Formula  Case  Functional  Remark  Result
W (110), bare  reaction [C4H9S]* + Zr(NMe2)4 → NMe2* + [C4H9S]Zr(NMe2)3 (Zr(NMe2)4 = tetrakis(dimethylamido)zirconium) at a full inhibitor layer of butanethiol (bound by BuSH → C4H9S* + ½ H2; 6.1 per nm²), 1.48 nm² cell, gas at 10 Pa  transition-state theory on r²SCAN+rVV10  not checked against measurements; an inhibitor lifts off the surface, over an unknown barrier; from a constrained structure, not a true saddle; with estimated vibrations  log10 of the pre-exponential factor for the reaction from the adsorbed state in s⁻¹ at 250 °C 8.0; log10(k/s⁻¹) from the adsorbed state at 250 °C -67.0
amorphous SiO2 with 4.1 OH/nm²  reaction O-H* + Ru(acac)2(CO)2 → O-Ru(acac)(CO)2* + Hacac (Ru(acac)2(CO)2 = bis(acetylacetonato)dicarbonylruthenium) at a full inhibitor layer of (dimethylamino)trimethylsilane (bound by SiMe3(NMe2) + H* → SiC3H9* + C2H7N; 2.8 per nm²), less one molecule per cell,, 1.45 nm² cell, gas at 10 Pa  transition-state theory on rev-vdW-DF2//r²SCAN+rVV10  not checked against measurements; crowded by its periodic images; from a constrained structure, not a true saddle; one patch of a glass that a learned potential made; the slab has a lower form; the top may be a constrained point on the way into the layer; with estimated vibrations  Arrhenius Ea of the reaction from the adsorbed state at 250 °C 1.08 eV; log10(k/s⁻¹) from the adsorbed state at 250 °C 0.7
Ru (0001), bare  reaction CoCp2 → C10H9Co* + H* (by C-H scission; CoCp2 = bis(cyclopentadienyl)cobalt) at a full inhibitor layer of acetylacetone (enol) (bound by Hacac → C5H7O2* + ½ H2; 2.5 per nm²), less one molecule per cell,, 1.57 nm² cell  optB88-vdW//r²SCAN+rVV10  not checked against measurements  ΔE‡ relative to the separated reactants -0.95 eV; ΔE‡ (from the adsorbed state) 0.31 eV; shift of the transition-state energy by the inhibitor, inhibited less uninhibited surface, each at its best site 0.33 eV; ΔEr for forming the adsorbed products from the non-interacting reactants -1.33 eV
clean TiN(100)  reaction [C4H10Si]H* + Ru(EtCp)2 → [C4H10Si]Ru(EtCp)* + EtCpH (Ru(EtCp)2 = bis(ethylcyclopentadienyl)ruthenium) at a full inhibitor layer of butylsilane (bound by SiH3(nBu) → SiC4H11* + ½ H2; 5.6 per nm²), less one molecule per cell,, 1.78 nm² cell, gas at 10 Pa  transition-state theory on optB88-vdW//r²SCAN+rVV10  not checked against measurements; from a constrained structure, not a true saddle; other bonds change too; the final products' energy is unknown; with estimated vibrations  log10 of the site-normalised net rate (s⁻¹) at 150 °C, parallel reactions not considered -58.7; log10 of the site-normalised net rate (s⁻¹) at 250 °C, parallel reactions not considered -47.7; log10 of the site-normalised net rate (s⁻¹) at 350 °C, parallel reactions not considered -40.1
amorphous HfO2 with 6.7 OH/nm²  tetrakis(dimethylamido)hafnium adsorbed on a full inhibitor layer of 1-octanethiol (bound by OctSH + OH* → C8H17S* + H2O; 4.2 per nm²), less one molecule per cell,, 1.19 nm² cell, gas at 10 Pa  transition-state theory on optB88-vdW//r²SCAN+rVV10  not checked against measurements; one patch of a glass that a learned potential made; with estimated vibrations  log10 of the equilibrium fractional coverage of the molecular (non-dissociated) precursor state at 250 °C, ignoring its reactions -5.8
amorphous InGaZnO4 with 6.9 OH/nm²  reaction O-H* + Ru(EtCp)2 → O-Ru(EtCp)* + EtCpH (Ru(EtCp)2 = bis(ethylcyclopentadienyl)ruthenium) at a full inhibitor layer of aniline (bound by aniline + OH* → C6H6N* + H2O; 4.3 per nm²), 1.16 nm² cell, gas at 10 Pa  transition-state theory on r²SCAN+rVV10  not checked against measurements; a higher saddle may lie on the way; one patch of a glass that a learned potential made; the slab has a lower form; with estimated vibrations  log10 of the site-normalised net rate (s⁻¹) at 150 °C, parallel reactions not considered -39.6; log10 of the site-normalised net rate (s⁻¹) at 250 °C, parallel reactions not considered -32.3; log10 of the site-normalised net rate (s⁻¹) at 350 °C, parallel reactions not considered -27.4
amorphous Si3N4 with 4.3 NH2 and 4.3 NH per nm²  reaction [C7H5O2]* + MoO2Cl2 → Cl* + [C7H5O2]MoO2Cl at a full inhibitor layer of benzoic acid (bound by PhCOOH + NH2* → C7H5O2* + NH3; 4.3 per nm²), less one molecule per cell,, 1.16 nm² cell  HSE06-D3(BJ)//r²SCAN+rVV10  not checked against measurements; its edge-sharing tetrahedra may be unusually reactive; one patch of a glass that a learned potential made; the slab has a lower form  ΔEr for forming the adsorbed products from the non-interacting reactants -0.15 eV
Cu (111), bare  reaction [C6H6N]* + SiH3(NSi2H6) → NSi2H6* + [C6H6N]SiH3 at a full inhibitor layer of aniline (bound by aniline → C6H6N* + ½ H2; 5.4 per nm²), less one molecule per cell,, 1.48 nm² cell  optB88-vdW//r²SCAN+rVV10  not checked against measurements; a higher saddle may lie on the way; the top may be a constrained point on the way into the layer  ΔE‡ relative to the separated reactants 2.16 eV
amorphous MoO3 with 4.1 OH/nm² (model of the native oxide on Mo)  reaction [C5H4N]H* + Ru(EtCp)2 → [C5H4N]Ru(EtCp)* + EtCpH (Ru(EtCp)2 = bis(ethylcyclopentadienyl)ruthenium) at a full inhibitor layer of pyridine (bound by pyridine → C5H4N* + H*; 2.0 per nm²), 1.46 nm² cell, gas at 10 Pa  transition-state theory on rev-vdW-DF2//r²SCAN+rVV10  not checked against measurements; a structure isn't fully relaxed; from a constrained structure, not a true saddle; its electronic state is in doubt; one patch of a glass that a learned potential made; with estimated vibrations  log10(k/s⁻¹) from the adsorbed state at 250 °C -15.4
(0001) facet of hexagonal La2O3 bearing 10.0 hydroxyl (OH) groups per square nanometer  reaction O-H* + HfCp(NMe2)3 → O-Hf(C5H5)(NMe2)2* + HNMe2 (HfCp(NMe2)3 = (cyclopentadienyl)tris(dimethylamido)hafnium), 1.20 nm² cell  r²SCAN+rVV10  not checked against measurements; the slab has a lower form; the surface has many forms, and lower ones may exist  ΔEr for forming the adsorbed products from the non-interacting reactants -1.87 eV; ΔE_rxn (separated reactants → separated products) -1.76 eV; energy required to desorb the gaseous product 0.11 eV
bare Mo(110)  tricarbonyl(cycloheptatriene)molybdenum adsorbed on a full inhibitor layer of acetic acid (bound by AcOH → C2H3O* + O* + ½ H2; 3.9 per nm²), 1.54 nm² cell  transition-state theory on optB88-vdW//r²SCAN+rVV10  not checked against measurements; with estimated vibrations  Arrhenius activation energy of molecular desorption at 250 °C 0.82 eV; lg(k_des/s⁻¹), molecular desorption, T = 150 °C 8.1; lg(k_des/s⁻¹), molecular desorption, T = 250 °C 10.0; lg(k_des/s⁻¹), molecular desorption, T = 350 °C 11.3
amorphous WO3 with 4.1 OH/nm² (model of the native oxide on W)  reaction O-H* + Mo(MeCp)(CO)2(NO) → O-Mo(CO)2(NO)* + MeCpH (Mo(MeCp)(CO)2(NO) = dicarbonyl(methylcyclopentadienyl)(nitrosyl)molybdenum), 1.46 nm² cell  r²SCAN+rVV10  one patch of a glass that a learned potential made  H–C separation at the saddle point for the bond that forms 1.35 angstrom; Mo–O separation at the saddle point for the bond that forms 3.22 angstrom; O–H separation at the saddle point for the bond that breaks 1.34 angstrom; Mo-C interatomic distance at the TS geometry (min. of 5 bonds broken in the reaction) 2.35 angstrom; longest of the 5 scissile Mo–C bond lengths in the TS geometry 2.40 angstrom; TS imaginary frequency (lower bound) 1084 1/cm